Compound; Symmetry; Case; Functional; Remark; Result
WO3; P21/c; N on O's site, on the 4e site with 2 W neighbours at a mean 1.97 Å; HSE06; -; "distance from the N atom to its nearest neighbour, O (charge +7) 1.07 Å; displacement of the N atom from the lattice site (charge +7) 1.45 Å; distance from the N atom to its nearest neighbour, O (charge +6) 1.22 Å; displacement of the N atom from the lattice site (charge +6) 1.75 Å; distance from the N atom to its nearest neighbour, O (charge +5) 1.23 Å; displacement of the N atom from the lattice site (charge +5) 1.76 Å"
amorphous phase of TiSi2O6; -; reaction Si-O + H2O → Si-OH + H-O of one molecule with one Si-O bond, attack at Si 4-fold coordinated by O, leaving O linked to 1 Si and 1 Ti with a 140° bond angle, one 1.64 Å bond chosen for low product energy; r²SCAN+rVV10; "this method missed its lab check on reaction energies; a learned potential made the glass; the search is unsure in glasses with a metal"; "free energy of reaction (each gas at 1 bar, 25 °C) -0.61 eV; free energy of reaction (each gas at 1 bar, 400 °C) -0.01 eV; free energy of reaction (each gas at 1 bar, 900 °C) 0.74 eV"
BP/MoSSe heterobilayer (BP above, MoSSe ordered S–Mo–Se bottom to top) in the AbA Ac stacking; -; site order bottom to top, uppercase = anion, coherently strained layers; HSE06-D3(BJ) on r²SCAN+rVV10 geometries; "not checked against measurements; sensitive to the layer spacing, which this method didn't relax"; energy relative to AbA Ba stacking 42.94 meV per unit cell
monoclinic zirconia; -; complex of a substitutional Hf impurity at the Zr site and a native O interstitial, charge +1, spin 1/2, about C1 symmetry, nucleus: O with 1 O at 1.37 Å, 2 Zr at 2.19 to 2.30 Å and 1 Hf at 2.36 Å, 1.37 Å from the atom with the most spin; r²SCAN on HSE06 geometries; "this charge is never the stable one; in a test radical the isotropic part was over 25% off the all-electron value"; "isotropic ¹⁷O hyperfine coupling a -25.6 MHz; axial ¹⁷O hyperfine coupling b (A∥ = a + 2b) -31.5 MHz"
pristine MgO(100); -; etch step PF3(g) → F (on 2 Mg) + PF2 (on 2 Mg and 1 O), with the surface's Mg-O parted (PF3 breaking its P-F bond), supercell cross-section 1.41 nm²; HSE06-D3(BJ)//r²SCAN+rVV10; -; "calculated gap of the thin slab with its surface states (before the step) 4.86 eV; highest occupied level of the slab (before the step, relative to vacuum) -6.12 eV; lowest unoccupied level of the slab (before the step, relative to vacuum) -1.26 eV"
breakdown of IrCl(CO)3* into IrCl(CO)2* and CO* on an Ir(111) surface carrying a preadsorbed Cl layer of 6.8 atoms per nm²; -; cell cross-section 1.03 nm^2; RPBE//rev-vdW-DF2; the layer rearranges into a higher form than its reference, and a lower one may exist; "energy of the transition state relative to the gas-phase reactant 1.15 eV; energy of the transition state less that on the clean surface, both relative to the gas 2.69 eV"
Si0.75Ge0.25(001)/SiO2 interface with Si0.75Ge0.25 pseudomorphically strained to Si; -; Si dangling bond (backed by two Si and one Ge, a model of the Pb1 centre) near the interface, 1.0 Å into the Si0.75Ge0.25 from interface 1, total charge 0, reaction: Si• + H2S → Si-SH + H; r2SCAN; "one path at one site in one model; an end point may not be fully relaxed; the end is hardly a minimum; not checked against measurements"; "reverse barrier 0.01 eV; reaction energy (final less initial state) 1.72 eV"
Sc at the coincidence boundary between Cu (111) and Ru (0001); -; area per solute 0.72 nm², surface cell ratio 13:12, relative rotation 16.1°, residual Ru strain -2.7% / -2.7%; r2SCAN; "this method missed its lab check; an idealized interface, with no sites tried inside the Ru; the conductor would break within itself first"; "Rice-Wang change in the work of separation per solute atom (negative if embrittling) (solute on the Ru fracture surface) -0.38 eV; change in the work of separation per area (solute on the Ru fracture surface) -0.08 J/m²"